Calculated properties

At the r2SCAN+rVV10 level, Sb(0001) on top of MgO(001) shows a spacing of 3.34 Å. At the r2SCAN+rVV10 level, W(110) on ZnWO4(010) (wolframite structure) shows a spacing of 1.65 Å. According to r2SCAN+rVV10, Sc(0001) on top of YF$_{3}$(001) has a spacing of 1.67 Å. According to r2SCAN+rVV10, In(101) on top of TiC(110) has a spacing of 2.02 Å. At the r2SCAN+rVV10 level, Ir(111) on KBr(110) (rock salt structure) shows a spacing of 2.76 Å. According to r2SCAN+rVV10, V(110) on top of SrO-ended SrTiO$_{3}$(001) has a spacing of 2.23 Å. According to r2SCAN+rVV10, Ir(001) on top of ZnGa$_{2}$O$_{4}$(001) has a spacing of 1.78 Å. According to r2SCAN+rVV10, Ta(110) on top of polar orthorhombic hafnia-structured HfO$_{2}$(210) has a spacing of 1.38 Å. According to r2SCAN+rVV10, Cu(001) on LaInO3(001) (orthorhombic perovskite structure) has a spacing of 1.59 Å. According to r2SCAN+rVV10, Pt(001) on top of SnO2-ended BaSnO$_{3}$(001) has a spacing of 2.13 Å. At the r2SCAN+rVV10 level, Cu(111) on top of polar orthorhombic hafnia-structured HfO$_{2}$(110) shows a spacing of 2.06 Å. At the r2SCAN+rVV10 level, Rh(001) on top of LiTaO$_{3}$(10$\bar{1}$0) shows a spacing of 1.67 Å. According to r2SCAN+rVV10, W(110) on top of LiTaO$_{3}$(10$\bar{1}$0) has a spacing of 1.27 Å. According to r2SCAN+rVV10, Ir(001) on top of BaO(001) has a spacing of 2.21 Å. According to r2SCAN+rVV10, Ir(001) on top of Zr-ended CaZrO$_{3}$(010) has a spacing of 2.04 Å. According to r2SCAN+rVV10, Au(001) on top of YOF(0001) has a spacing of 2.68 Å. At the r2SCAN+rVV10 level, Zr(0001) on top of K-ended KMgF$_{3}$(001) shows a spacing of 2.72 Å. According to r2SCAN+rVV10, Cr(110) on top of HfSiO$_{4}$(100) has a spacing of 1.72 Å. At the r2SCAN+rVV10 level, Mo(110) on top of ZnO(10$\bar{1}$0) shows a spacing of 2.03 Å. At the r2SCAN+rVV10 level, Ta(110) on top of BeO(11$\bar{2}$0) shows a spacing of 2.08 Å. According to r2SCAN+rVV10, TiAl(101) on top of CaTiO$_{3}$(100) has a spacing of 1.28 Å. At the r2SCAN+rVV10 level, Rh(001) on top of corundum-structured In$_{2}$O$_{3}$(0001) shows a spacing of 1.96 Å. At the r2SCAN+rVV10 level, W(110) on top of NaTaO$_{3}$(120) shows a spacing of 1.37 Å. At the r2SCAN+rVV10 level, Rh(001) on top of CaWO$_{4}$(001) shows a spacing of 1.96 Å. According to r2SCAN+rVV10, Rh(001) on top of LaAlO$_{3}$(10$\bar{1}$0) has a spacing of 1.51 Å. At the r2SCAN+rVV10 level, TiN(001) on top of Hf-ended SrHfO$_{3}$(101) shows a spacing of 2.11 Å. According to r2SCAN+rVV10, Nb(110) on NaTaO3(001) (orthorhombic perovskite structure) has a spacing of 1.30 Å. At the r2SCAN+rVV10 level, Mo(110) on Mg2SiO4(100) (olivine structure) shows a spacing of 2.33 Å. According to r2SCAN+rVV10, Fe(110) on top of MgCO$_{3}$(10$\bar{1}$4) has a spacing of 2.27 Å. At the r2SCAN+rVV10 level, Ta(110) on top of KBr(110) shows a spacing of 2.64 Å. At the r2SCAN+rVV10 level, Cr(110) on top of LaAlO$_{3}$(11$\bar{2}$0) shows a spacing of 1.48 Å. According to r2SCAN+rVV10, Re(0001) on top of YF$_{3}$(111) has a spacing of 2.13 Å.